DFT results

rhombohedral BeFeGeO4 in R3
functional: r2SCAN+U
theoretical smallest direct gap: 2.23 eV